compound, space group, case, functional, remark, emission FWHM at 0 K for electron capture in charge state +1 [eV]
3C-SiC, F-43m, "Cr on Si's site, net spin 1 μB at charge +1 and 2 μB at charge 0", hybrid DFT (HSE06), such values missed their lab check, 0.42